Calculated properties

r2SCAN run on stannite Cu2HgSnSe4 (space group I-42m) finished: density of states at the Fermi level with spin-orbit coupling = 0.003 per eV per atom